{"compound": "thermal atomic layer deposition of Rh on Rh(111) using Rh(CH2CHCH2)(CO)2, O2 and NH3, pulsed in that order", "system": "doses: 10 Pa for 2 s then 100 Pa for 10 s then 100 Pa for 10 s, with 5 s purges", "method": "a mean-field microkinetic model on rev-vdW-DF2 (worse than guessing on published processes)", "remark": "this model missed its lab check; depends on steps whose barriers are unknown; the model has no sink for the precursor's carbon, so any that stays limits growth; no sign that the precursor is stable; rests on which adsorbates are assumed to crowd each other; the precursor may go on decomposing, so the real window may end far lower; the film may be impure", "highest temperature of the ALD window, scanned from 50 to 400 °C [°C]": 250}
{"compound": "amorphous SiO2 with 4.1×10¹⁴ OH/cm²", "system": "reaction O-[C4H12NSi]* + Ru(EtCp)(NC4H4) → O-Ru(NC4H4)* + [C4H12NSi]EtCp (Ru(EtCp)(NC4H4) = (ethylcyclopentadienyl)(pyrrolyl)ruthenium) at a full inhibitor layer of bis(dimethylamino)dimethylsilane (bound by SiMe2(NMe2)2 + H* → SiC4H12N* + C2H7N; 2.1 per nm²), 1.45 nm² periodic slab, gas held at 10 Pa", "method": "transition-state theory on ωB97M-V//r²SCAN+rVV10", "remark": "not checked against measurements; a higher saddle may lie on the way; from a constrained structure, not a true saddle; one patch of a glass that a learned potential made; the slab has a lower form; with estimated vibrations", "log10 of the net turnover frequency in s⁻¹ at 150 °C, neglecting competing reactions": -40.1, "log10 of the net turnover frequency in s⁻¹ at 250 °C, neglecting competing reactions": -32.5, "log10 of the net turnover frequency in s⁻¹ at 350 °C, neglecting competing reactions": -27.6}
{"compound": "gaseous GeF4(thf)⁺", "system": "doublet, in loosely held pieces, cation of: tetrafluoro(tetrahydrofuran)germanium", "method": "ωB97X-D3(BJ)", "Hirshfeld atomic charge of Ge [e]": 0.79, "min. signed Hirshfeld charge on one F atom [e]": -0.20, "most positive Hirshfeld charge on a single F atom [e]": -0.17, "Hirshfeld spin population on the Ge atom": 0.00, "Hirshfeld Nα − Nβ for each F atom": 0.00}
{"compound": "two-atom system of uncharged Cu and Y in free space", "system": "lab energies for Y on stationary Cu, classical scattering off the repulsive wall of the lowest electronic state found", "method": "scalar-relativistic r²SCAN", "remark": "not checked against measurements", "nuclear stopping cross section at 240 eV [eV Å²]": 446, "nuclear stopping cross section at 720 eV [eV Å²]": 844, "nuclear stopping cross section at 2399 eV [eV Å²]": 1600, "nuclear stopping cross section at 7197 eV [eV Å²]": 2540}